formula	space group	system	theory	result
sodium thorium phosphide Na$_{2}$ThP$_{2}$	#164	(0001) slab	r²SCAN	surface energy 0.24 J/m2
Mg$_{5}$Pb$_{5}$Ag$_{8}$Li$_{2}$S$_{20}$	#82	-	r²SCAN+rVV10	volume 23.9 Å³/atom
CoNi3Ga4	Im-3m	-	r²SCAN	bulk modulus 173 GPa
lithium zirconium nitride Li$_{17}$Zr$_{9}$N$_{17}$	#8	-	r²SCAN	formation energy -1.27 eV/atom
BSF	#158	-	HSE06	theoretical band gap 4.97 eV
Y5InAs4	Cmcm	-	r²SCAN	shear modulus 47 GPa; Young's modulus 118 GPa
Ta$_{8}$Ir$_{8}$Sr$_{15}$KO$_{48}$	#146	-	r²SCAN	density 8.38 g/cm³; energy above competing phases 22 meV/atom; cohesive energy 6.19 eV/atom
RbAlTi2N4	R-3m	-	r²SCAN+rVV10	formation energy -1.40 eV/atom
niobium boride Nb$_{2}$B$_{3}$	#63	-	r²SCAN	formation energy -0.82 eV/atom
Li15Ni2Co15C64O64	R3m	-	r²SCAN	formation energy -0.82 eV/atom
TcCd$_{8}$Hg$_{2}$MgS$_{12}$	#1	-	r²SCAN+rVV10	volume 24.8 Å³/atom
tin vanadium bromide SnV$_{2}$Br$_{6}$	#17	-	r²SCAN	formation energy -1.07 eV/atom